First-principles data

transition-state theory on rev-vdW-DF2//r2SCAN+rVV10 predicts that the reaction [C4H7O]* + MoCl5 → Cl* + [C4H7O]MoCl4* at a full inhibitor layer of butanal (bound by butanal → C4H7O* + ½ H2; 3.8 per nm²) on bare Ru(0001) (1.57 nm² cell, gas at 10 Pa) (remark: not checked against measurements; from a constrained structure, not a true saddle; the rate leaves out the wait in a deeper state, so may be far too fast; the top may be a constrained point on the way into the layer; with estimated vibrations) has a log10 of the reverse rate constant in s⁻¹ at 400 °C of -0.6 and a decadic logarithm of the reaction probability per incident molecule at 400 °C of -0.1.
DFT-r2SCAN predicts that a Ce-for-In substitution (Ce_In) in indium gallium zinc oxide (R3m, no. 160) has a shortest Ce–O bond length, q = +1 of 2.27 angstrom and a Ce off-site displacement, q = +1 of 0.08 angstrom.
DFT-HSE06 predicts that a Si-for-Hf substitution (Si_Hf) in monoclinic hafnia (remark: the carriers may be the host's own; a charge may not be stable) has a highest stable defect charge state of 4 e.
HSE06-D3(BJ)//r2SCAN+rVV10 predicts that the reaction Ru(C6H6)(chd) → Ru(C6H6)* + chd (with further changes of bonds; Ru(C6H6)(chd) = (benzene)(1,3-cyclohexadiene)ruthenium) on amorphous SiO2 surface bearing 4.1 OH groups per nm² (in-plane cell area 1.45 nm²) (remark: not checked against measurements; one patch of a glass that a learned potential made; the slab has a lower form) has a reaction energy from the separated reactants to the separated products, with the surface annealed of 1.11 eV.
HSE06-D3(BJ)//r2SCAN+rVV10 gives the reaction Si-H* + MoOF4 → Si-F* + MoHOF3 on Si(100)-(2×1), with one H on each dimer atom (1.18 nm² cell) (remark: not checked against measurements) a reaction energy from the separated reactants to the adsorbed products of -0.44 eV, a ΔE, separated reactants → separated products of 0.08 eV and a ΔE_des (gaseous product) of 0.53 eV.
harmonic transition-state theory on optB88-vdW//rev-vdW-DF2 gives Al(CH3)3(a) + MoBr4(a) → Al(CH3)3Br(a) + MoBr3(a) on a Mo(110) surface (remark: the same calculation in rev-vdW-DF2 missed its lab check on barriers; close to its periodic image, so may depend on the cell's size; only an estimate, as no saddle converged; a reactant or product has no intact minimum) a log10 of the forward rate constant in s⁻¹ at 200 °C, per site at unit coverages of 10.1, a log10 of the forward rate constant in s⁻¹ at 300 °C, per site at unit coverages of 10.6 and a log10 of the forward rate constant in s⁻¹ at 400 °C, per site at unit coverages of 11.0.